DFT results

tetragonal Rh₂PrB₂C (I4/mmm, No. 139) by r2SCAN -> average interband ε₂ between 800 and 2500 nm 22
hexagonal CuEuAs (P6₃/mmc, No. 194) by r2SCAN -> average interband ε₂ between 800 and 2500 nm 7.9
orthorhombic CuHf₃O (Cmcm, No. 63) by r2SCAN -> average interband ε₂ between 800 and 2500 nm 22
rhombohedral Pd₂IrRh (R3m, No. 160) by r2SCAN -> average interband ε₂ between 800 and 2500 nm 80
tetragonal TaZr₂Ge₂ (P4/mbm, No. 127) by r2SCAN -> average interband ε₂ between 800 and 2500 nm 30
orthorhombic ZnNiTa (Pmma, No. 51) by r2SCAN -> average interband ε₂ between 800 and 2500 nm 37
orthorhombic Y₂B₃C₂ (Cmmm, No. 65) by r2SCAN -> average interband ε₂ between 800 and 2500 nm 9.5
tetragonal AlGa₂ZnSr (I-4m2, No. 119) by r2SCAN -> average interband ε₂ between 800 and 2500 nm 19
tetragonal Ta₃BC₂ (I4/mmm, No. 139) by r2SCAN -> average interband ε₂ between 800 and 2500 nm 12
AlNb₂C MAX phase (P6₃/mmc, No. 194) by r2SCAN -> average interband ε₂ between 800 and 2500 nm 20
tetragonal Pd₃MgSc₄ (P4/mmm, No. 123) by r2SCAN -> average interband ε₂ between 800 and 2500 nm 27
Y2NiAs (Amm2) by r2SCAN -> average interband ε₂ between 800 and 2500 nm 17
monoclinic SnSc₄AsSe₂ (P2/m, No. 10) by r2SCAN -> average interband ε₂ between 800 and 2500 nm 9.8
rhombohedral Mn₄VZr (R3m, No. 160) by r2SCAN -> average interband ε₂ between 800 and 2500 nm 32
hexagonal GaAgV₄C₂ (P-6m2, No. 187) by r2SCAN -> average interband ε₂ between 800 and 2500 nm 40
rhombohedral Sn₂Ni₂ZrSc (R3m, No. 160) by r2SCAN -> average interband ε₂ between 800 and 2500 nm 8.8